With GGA-PBEsol, we obtain for Mo3Ge surface alloy on Mo(110), confined to the top layer (remark: the added element's arrangement is assumed) a vacuum work function of 4.5 eV. Calculations on electron-impact ion-pair formation from gas-phase ZrCl$_{3}$(OSiH$_{3}$) giving ZrCl$_{2}$(OSiH$_{3}$)⁺ and Cl⁻ with B2GP-PLYP-D3(BJ)//ωB97X-D3(BJ) (remark: not checked against measurements) yield a 0 K thermochemical limit for the reaction of 8.78 eV. With r2SCAN + T-matrix and Boltzmann transport, we obtain for a Nb$_{\mathrm{C}}$ center in 4H-SiC (4H polytype, C k site, charge state +2, 1 unpaired electron, Nb relaxed off-site, free-carrier scattering neglected, defect concentration 1×10²⁰ cm⁻³) (remark: this method missed its lab check on dopants that give free carriers; the defect's scattering is probably a little low; leaves out scattering by the defect's spin or reorientation) a mode-averaged phonon-defect scattering rate at ν = 2 THz of 1.1 ns⁻¹, a mode-averaged phonon-defect scattering rate at ν = 3 THz of 9.1 ns⁻¹, a mode-averaged phonon-defect scattering rate at ν = 4 THz of 130 ns⁻¹, a mode-averaged phonon-defect scattering rate at ν = 6 THz of 190 ns⁻¹, a mode-averaged phonon-defect scattering rate at ν = 8 THz of 210 ns⁻¹ and a mode-averaged phonon-defect scattering rate at ν = 12 THz of 230 ns⁻¹. With RPBE//rev-vdW-DF2, we obtain for CH2C adsorbed on Si-terminated Mo5Si3(110) (remark: the same calculation in rev-vdW-DF2 missed its lab check) a formation energy referenced to gas-phase CH$_{4}$ and H$_{2}$ of 2.55 eV. Calculations on 4L-MoSe$_{2}$ in the AbA-BcB-CbC-BaB configuration (stacking written from the bottom layer up, anion sites capitalized) with r2SCAN+rVV10 (remark: not checked against measurements) yield a VBM at Γ relative to the vacuum level above of -5.297 eV, a fraction of the VBM state localized on layer 1 from the bottom of 7 %, a fraction of the VBM state localized on layer 2 from the bottom of 34 %, a fraction of the VBM state localized on layer 3 from the bottom of 44 %, a fraction of the VBM state localized on layer 4 from the bottom of 15 % and an E$_{CBM}$ at wave vector 0.56 × ΓK w.r.t. the vacuum above the top surface of -4.173 eV. Calculations on a periodic (111) heterostructure of alternating SrTiO$_{3}$ and CaZrO$_{3}$ perovskite layers (3 and 1 cation planes in turn, stress-free, space group R3) with r2SCAN+rVV10 (remark: not checked against measurements) yield a mean distance between zirconium and its coordinating neighbours of 2.071 Å, a shortest bond distance involving zirconium of 2.043 Å, an effective number of neighbours coordinating zirconium of 6, a maximum Zr displacement from the ideal position of 0.10 Å and a maximum O displacement from the ideal position of 0.43 Å. With r2SCAN+rVV10, we obtain for wz-Al$_{0.75}$Sc$_{0.25}$N with Hf and compensating vacancies on 18.8% and 6.25% of the cation lattice sites, respectively (fully relaxed Al$_{24}$Sc$_{12}$Hf$_{9}$N$_{48}$ supercell, one special quasi-random structure) a mean Z*$_{⊥}$(Al), perpendicular to c of 2.68 e, a mean Z*$_{33}$ of Al (3 ∥ c) of 3.00 e, a mean Z*$_{⊥}$(Hf), perpendicular to c of 3.86 e, a mean Z*$_{33}$ of Hf (3 ∥ c) of 4.73 e, a mean Z*$_{⊥}$(Sc), perpendicular to c of 3.10 e and a mean Z*$_{33}$ of Sc (3 ∥ c) of 3.58 e. With RPBE//rev-vdW-DF2, we obtain for 1,3-cyclohexadiene on Ir(211) (1.82 nm² cell, chd: 1,3-cyclohexadiene) (remark: not checked against measurements) an average adsorption energy per adsorbate at a coverage of 3.8 nm⁻² (negative if bound) of -0.02 eV. With rev-vdW-DF2, we obtain for cyclo[C(CH$_{2}$CH$_{3}$)CH$_{2}$CH$_{2}$CH$_{2}$CH$_{2}$]* on Ni-terminated δ-Ni$_{2}$Si(100) (b < a < c setting) a Bader charge on the adsorbate (net) of -0.06 e, a work function shift on adsorption at 1 adsorbate per 1.05 nm² of -1.07 eV and a highest unscaled harmonic adsorbate frequency ω$_{max}$ of 3024 cm^-1. Calculations on the conversion of [MoO$_{2}$(OH)$_{2}$(H$_{2}$O)] to [MoO$_{2}$(C$_{2}$H$_{3}$O$_{3}$)(OH)(H$_{2}$O)] in water with uptake of C$_{2}$H$_{4}$O$_{3}$ and release of H$_{2}$O (ligand, in any protonation state: glycolate) with ωB97M-V/C-PCM//B3LYP-D4 with no outer waters (remark: not checked against measurements, and ωB97M-V/SMD's mean absolute error on binding constants is 8.1 log units) yield a common logarithm of the reaction equilibrium constant at 25 °C of 1.5. Calculations on a surface O atom (bonded to 4 Al; 2.4 Å below the surface's top heavy atom; one of 10 alike) of fluorinated α-Al2O3(1-102), with 8.2 terminal F and 8.2 bridging F per nm² with r2SCAN on r2SCAN+rVV10 geometries (remark: the surface is metastable, as it has a lower form) yield a Bader effective charge of oxygen in the ground state of -1.67 e and a final-state partial charge on O from Bader analysis, including the charge of the core hole of -0.95 e. Calculations on an O atom (bonded to 3 In and 1 Zn at 2.01 to 2.34 Å) in indium zinc oxide (amorphous, 5 In per 1 Zn) (pristine, quenched model 2) with r²SCAN (remark: such values missed their lab check; a learned potential made the glass) yield a ¹⁷O quadrupole coupling C_Q (eQV_zz/h) of 1.98 MHz and a η$_{Q}$ of 0.32. Calculations on interstitial H near the interface of amorphous SiO2 on amorphous InGaZnO4 (model 2) (0.4 Å into the amorphous SiO2 from interface 2, bonded to 1 O at charge +1, bonded to 1 Zn at charge -1) with TASK (remark: one site in one model; its depth differs with its charge; the same calculation in HSE06 missed its lab check) yield a (+1/-1) charge transition level above the VBM of amorphous InGaZnO$_{4}$ of 2.44 eV. With ωB97M-V/SMD//B3LYP-D4, we obtain for the intermediate in the aqueous cleavage of the Ge-Si bond of Ge(OSiH3)3-SiH3 (a cluster model of SiGe under its native oxide) by F⁻ (3 further explicit waters, etchant at 1 mol/L, associative path; at this point: adduct) a WBI(Ge–Si_leaving) of 0.91, a partial charge on the central Ge from IAO population analysis of 1.32 e, an intrinsic atomic orbital (IAO) charge of the departing silicon of 0.43 e and a Wiberg bond order (WBO) of the new germanium–fluorine bond of 0.32. Calculations on InP:Sn (F-43m, [Sn] = 1.2×10²¹ cm⁻³, 6.25% of the In sublattice) (neutral dopant repeated periodically, cell clamped at the dopant-free r2SCAN+rVV10 lattice, SO coupling ignored) with r²SCAN (remark: the same calculation in HSE06 missed its lab check) yield a calculated shift in band-gap energy when the undoped host is given as many electrons, balanced by a uniform positive background charge of -0.018 eV. With PBEsol (partly with r2SCAN force constants) + T-matrix and Boltzmann transport, we obtain for a Ta$_{\mathrm{In}}$ center in zincblende InP ([defect] = 1×10²⁰ cm⁻³, q = +2, ignoring scattering from mobile carriers) (remark: the same calculation in r2SCAN missed its lab check on dopants that give free carriers; from a small supercell, whose images affect the defect strongly) a mean phonon-defect scattering rate τ⁻¹ at 0.5 THz from the mass perturbation V$_{M}$ alone of 0.022 ns⁻¹, a mean phonon-defect scattering rate τ⁻¹ at 1 THz from the mass perturbation V$_{M}$ alone of 0.73 ns⁻¹, a mean phonon-defect scattering rate τ⁻¹ at 1.5 THz from the mass perturbation V$_{M}$ alone of 19 ns⁻¹, a mean phonon-defect scattering rate τ⁻¹ at 2 THz from the mass perturbation V$_{M}$ alone of 13 ns⁻¹ and a mean phonon-defect scattering rate τ⁻¹ at 3 THz from the mass perturbation V$_{M}$ alone of 1.6 ns⁻¹. Calculations on gaseous NiCl(NH3) (name: amminechloronickel) with ωB97M-V//ωB97X-D3(BJ) (remark: not checked against measurements; a ground state's spin is unsure; spin-contaminated) yield an electron affinity (adiabatic) of 0.17 eV. Calculations on the gas-phase dissociative electron attachment e⁻ + Hf(NMe2)2(OEt) → Hf(NMe2)2⁻ + OEt with PBE0-D3(BJ)//ωB97X-D3(BJ) (remark: not checked against measurements; a structure keeps a stray imaginary mode) yield a 0 K thermochemical limit for the reaction of 4.80 eV. With DLPNO-CCSD(T)/CBS//B3LYP-D4 plus ωB97M-V/SMD solvation, we obtain for the aqueous cleavage of the Si-O bond of SiH2(OSiH3)-OSiH3 (a cluster model of hydrogen silsesquioxane) by OH⁻ (3 further explicit waters, etchant at 1 mol/L, associative path) (remark: this method missed its lab check) a Gibbs free energy of association of the separated reactants into the reactant complex at 25 °C of 40.7 kJ mol⁻¹, a first transition-state free energy with respect to infinitely separated reactants (silicon–oxygen bond formation and hydrogen transfer, 25 °C) of 48.1 kJ mol⁻¹, a G$_{rel}$ of the intermediate (adduct, 25 °C, separated reactants as reference) of 1.5 kJ mol⁻¹, a ΔG of TS2 vs. separated reactants (Si–O cleavage, 25 °C) of 21.8 kJ mol⁻¹ and a Gibbs free energy change from the separated reactants to the product complex at 25 °C of -7.6 kJ mol⁻¹. With transition-state theory on rev-vdW-DF2//r2SCAN+rVV10, we obtain for the reaction OH* + CF3COOH → O2CCF3* + H2O on amorphous HfO2 with 6.7 OH per nm² (1.19 nm² cell, gas at 10 Pa) (remark: this method missed its lab check on sticking probabilities; an upper limit; no saddle was found; one patch of a glass that a learned potential made; with estimated vibrations) a base-10 logarithm of the per-site net rate in s⁻¹ at 150 °C, assuming no competing reactions of 4.4, a base-10 logarithm of the per-site net rate in s⁻¹ at 250 °C, assuming no competing reactions of 4.3, a base-10 logarithm of the per-site net rate in s⁻¹ at 350 °C, assuming no competing reactions of 4.3 and a base-10 logarithm of the per-site net rate in s⁻¹ at 450 °C, assuming no competing reactions of 4.3. With r2SCAN+rVV10, we obtain for tetragonal (P42/nmc) ZrO2 with La on 12.5% of the cation sites and compensating vacancies on 3.12% of the O sites, with the dopants filling adjacent cation planes in turn, normal to the polar phase's a axis (Zr$_{28}$La$_{4}$O$_{62}$ supercell, zero stress) (remark: the tetragonal cell is distorted, and is tetragonal only on average) an effective number of nearest neighbors of La of 7.3, an average bond length l$_{av}$ of La of 2.439 Å, an effective number of nearest neighbors of Zr of 6.5, an average bond length l$_{av}$ of Zr of 2.146 Å, an effective number of nearest neighbors of O of 3.3 and an average bond length l$_{av}$ of O of 2.162 Å. Calculations on Fe migration by the vacancy mechanism in NiAl (Pm-3m) (on Ni's site, paired with a vacancy of Ni) with optB86b-vdW on r2SCAN geometries (remark: the same calculation in r2SCAN missed its lab check; an upper bound) yield an activation energy of diffusion at a fixed vacancy concentration of 2.80 eV. Calculations on an isolated pair of neutral Ag and La atoms (lowest electronic state found, relative to the separate atoms) with scalar-relativistic LDA (remark: not checked against measurements) yield an E$_{int}$ at R = 2.4 Å of -2.015 eV. Calculations on a Cu$_{\mathrm{Sb}}$ center in alpha-Sb$_{2}$Te$_{3}$ (Δμ$_{i}$ = 0 for all elements, relative to the elemental phases) with r2SCAN+rVV10 with HSE06 band edges (remark: an unsure finite-size correction; not checked against measurements) yield a ΔH$_{f}$ (E$_{F}$ = E$_{VBM}$ + E$_{g}$/2) of 0.08 eV and a lowest-formation-energy charge state at midgap of -2 e.